Computed values

crystal; case; functional; remark; ¹⁷O C_Q [MHz]
amorphous InGaZnO4; "O atom (bonded to 1 In, 1 Ga and 2 Zn; 3.46 Å from the defect) at an O vacancy (charge 0; the missing O was bonded to 1 In, 1 Ga and 1 Zn; nearest metals In at 1.4 Å, Ga at 1.6 Å, Zn at 2.3 Å, Zn at 2.8 Å and Zn at 3.0 Å)"; HSE06 on r2SCAN geometries; "such values missed their lab check; a learned potential made the glass"; 2.18